{"formula": "monoclinic Cu₂Ge₃O₈", "sg": "C2/m", "xc": "r2SCAN+D3(BJ)-ATM", "remark": "not the ground state", "heat of formation [eV per atom]": -1.44}
{"formula": "orthorhombic SnZnSe₂", "sg": "Pmmn", "xc": "PBE0", "computed widest band gap in the vicinity of the Fermi level [eV]": 1.083, "computed gap between the highest occupied and lowest unoccupied levels [eV]": 1.083}
{"formula": "trigonal Eu₂O₂S(101̄1) surface", "sg": "P3̄m1", "case": "slab thickness = 8.9 Å", "xc": "PBEsol", "magnetic moment per atom [μ_B/atom]": 2.40}
{"formula": "TaTiSi", "sg": "P4/mbm", "xc": "PBEsol", "volume [A^3/atom]": 15.4}
{"formula": "tetragonal In₄GaNAs₄(100) surface", "sg": "I4̄", "case": "slab thickness = 4.5 Å", "xc": "HSE06", "electron affinity [eV]": 4.31}
{"formula": "orthorhombic BaAgSi", "sg": "Immm", "xc": "r2SCAN+SOC", "remark": "doubtful: it includes the strain energy of another functional's geometry", "heat of formation [eV per atom]": -0.38}
{"formula": "orthorhombic La₃IrAu", "sg": "Cmcm", "xc": "BEEF-vdW", "near-Fermi-level density of states (DOS, window half-width ≈ 0.2 eV) [states/eV per atom]": 0.922}
{"formula": "orthorhombic lanthanum cuprate", "sg": "Cmce", "case": "Ba dopant on a La site, 1/8 substitution", "xc": "r2SCAN+SOC", "remark": "doubtful: a missing or small moment may come from starting with too little spin, or none", "near-Fermi-level density of states (DOS, window half-width ≈ 0.4 eV) [states/eV per atom]": 0.159}